Calculated properties

BEEF-vdW predicts that Hf1 N2 O1 Zr1 [I4mm, #107] (+0.5% [110] uniaxial strain) has an E_strained − E_unstrained of 0.267 meV atom⁻¹ and a σ (uniaxial, tension positive) of 1.117 GPa.
r2SCAN meta-GGA predicts that delafossite AgInO2 [R-3m, #166] (-1% [11-20] uniaxial strain) has an E_strained − E_unstrained of 0.775 meV atom⁻¹ and a σ (uniaxial, tension positive) of -1.443 GPa.
DFT-LDA predicts that h-BN [P63/mmc, #194] (-0.75% [1-100] uniaxial strain) has an E_strained − E_unstrained of 1.323 meV atom⁻¹ and a σ (uniaxial, tension positive) of -6.488 GPa.
r2SCAN meta-GGA gives In2 S3 [R-3c, #167] ((11-20) plane strained biaxially by -1%) an E_strained − E_unstrained of 1.658 meV atom⁻¹ and an average in-plane stress (tensile positive) of -1.216 GPa.
GAM predicts that stannite Cu2HgGeS4 [I-42m] (-0.5% biaxial strain in the (110) plane) has an E_strained − E_unstrained of 0.470 meV atom⁻¹ and an average in-plane stress (tensile positive) of -0.547 GPa.
DFT (PBEsol) gives 15R-ZnS [R3m, #160] (-3% [1-100] uniaxial strain) an E_strained − E_unstrained of 5.096 meV atom⁻¹ and a σ (uniaxial, tension positive) of -2.776 GPa.
SevenNet-l3i5 (machine-learned potential) gives Cl2 Pb1 [P21/m, #11] ((100) plane strained biaxially by +1%) an E_strained − E_unstrained of 0.566 meV atom⁻¹ and an average in-plane stress (tensile positive) of 0.290 GPa.
DFT (PBEsol) predicts that chalcopyrite ZnGeAs2 [I-42d, #122] ((001) plane strained biaxially by +1.2%) has an E_strained − E_unstrained of 2.075 meV atom⁻¹ and an average in-plane stress (tensile positive) of 1.212 GPa.
DFT (PBEsol) predicts that ordered Cs1.5Rb0.5Te [P-4m2, #115] ((001) plane strained biaxially by +1.5%) has an E_strained − E_unstrained of 1.510 meV atom⁻¹ and an average in-plane stress (tensile positive) of 0.291 GPa.
MACE-MPA-0 (machine-learned potential) predicts that Al2 B1 P3 [Imm2, #44] ((001) plane strained biaxially by +2.25%) has an E_strained − E_unstrained of 6.364 meV atom⁻¹ and an average in-plane stress (tensile positive) of 2.539 GPa.
DFT (PBEsol) gives Al4AsSb3 [P-4m2] (+2% uniaxial strain along [100], other dimensions held) an E_strained − E_unstrained of 3.421 meV atom⁻¹ and a σ (uniaxial, tension positive) of 1.999 GPa.
r2SCAN meta-GGA gives Al3 In1 P2 Sb2 [Cm, #8] ((001) plane strained biaxially by +1%) an E_strained − E_unstrained of 1.877 meV atom⁻¹ and an average in-plane stress (tensile positive) of 1.152 GPa.